First-principles data

MgZn3O4 [Imm2], (100) face, t_film = 5.2 Å; SevenNet-0 (machine-learned potential); surface energy 1.04 J/m2
Mg2LaNi [Cmcm], (001) face, t_film = 12.4 Å; PBEsol; surface energy 1.01 J/m2
zinc-blende GaAs, (110) face, t_film = 8.1 Å; bond-order (force field); surface energy 1.09 J/m2; vs measured: surface energy 0.86 J/m² (zinc-blende, (110) face)
HfIr3 [Pm-3m], (111) face, t_film = 4.5 Å; r2SCAN (remark: doubtful: it includes the strain energy of another functional's geometry); surface energy 2.55 J/m2
MgLaHg2 [Fm-3m], (110) face, t_film = 10.5 Å; PET-MAD-S 1.6 (machine-learned potential); surface energy 0.76 J/m2
PbSn [Pmma], (100) face, t_film = 7.1 Å; PBE+SOC (remark: doubtful: it includes the strain energy of another functional's geometry); surface energy 0.33 J/m2
PtPdAuIn [Pmm2], (110) surface, 4.8 Å film; PET-MAD-S 1.6 (machine-learned potential); surface energy 1.06 J/m2
Mg3ZnSe4 [R-3m], (11-20) face, t_film = 9.6 Å; PET-MAD-S 1.6 (machine-learned potential); surface energy 0.73 J/m2
MoAl5 [P6322], (10-10) face, t_film = 4.3 Å; r2SCAN (remark: doubtful: it includes the strain energy of another functional's geometry); surface energy 1.98 J/m2
rutile VO2 [P42/mnm], (001) surface, 7.0 Å film; PBEsol+U (remark: doubtful: it includes the strain energy of another functional's geometry); surface energy 1.48 J/m2
GaAlP2 [P3m1], (11-20) face, t_film = 7.8 Å; MACE-MPA-0 (machine-learned potential); surface energy 0.72 J/m2
ThCr2Si2-type BaRh2As2, (101) face, t_film = 11.5 Å; r2SCAN (remark: doubtful: it includes the strain energy of another functional's geometry); surface energy 0.83 J/m2
InGaSb2 [Cm], (010) face, t_film = 11.4 Å; PBEsol; surface energy 0.41 J/m2
hcp Y [P63/mmc], (11-20) face, t_film = 9.0 Å; PET-MAD-S 1.6 (machine-learned potential); surface energy 1.14 J/m2
AlBNSb [P3m1], (11-20) surface, 6.8 Å film; PBEsol; surface energy 0.40 J/m2
MgTiO3 [C2/m], (001) face, t_film = 12.7 Å; SevenNet-l3i5+D3(BJ) (machine-learned potential); surface energy 0.96 J/m2
FeAl [Pm-3m], (110) face, t_film = 6.0 Å; MEAM (force field); surface energy 1.66 J/m2
monoclinic AlGaO3, (100) face, t_film = 5.9 Å; PBEsol (remark: doubtful: it includes the strain energy of another functional's geometry); surface energy 0.75 J/m2
C40 CrSi2, (0001) face, t_film = 6.4 Å; PBE (remark: doubtful); surface energy 1.91 J/m2
Sc2O3 [R-3c], (0001) surface, 4.7 Å film; LDA (remark: doubtful: it includes the strain energy of another functional's geometry); surface energy 1.75 J/m2
NbRuSb half-Heusler, (110) face, t_film = 4.4 Å; r2SCAN; surface energy 1.86 J/m2
Ni3Al4 [C2/m], (001) face, t_film = 9.1 Å; PBEsol; surface energy 1.63 J/m2
RbSO2F [P21/m], (001) face, t_film = 20.4 Å; PET-OMat-S (machine-learned potential); surface energy 0.07 J/m2
GaInO3 [R-3], (0001) face, t_film = 14.1 Å; MACE-MPA-0 (machine-learned potential); surface energy 1.20 J/m2